Computed values

the reaction MoH2Cp2* + O* → MoH2(Cp)* + cyclo[CH(O)CHCHCHCH]* on Mo(110) precovered with 6.8 O per nm², 1.75 nm² cell | optB88-vdW//rev-vdW-DF2 (remark: the same calculation in rev-vdW-DF2 missed its lab check on clean surfaces' barriers; the saddle has no imaginary mode on a rigid slab; the barrier may be too low, as DFT didn't follow the whole path; DFT didn't follow the whole path) | transition-state energy relative to the separately adsorbed reactants: 1.40 eV
the reaction HI* + O* → OH* + I* on Ru(0001) | rev-vdW-DF2 (remark: this method missed its lab check) | transition-state energy relative to the separately adsorbed reactants: 0.02 eV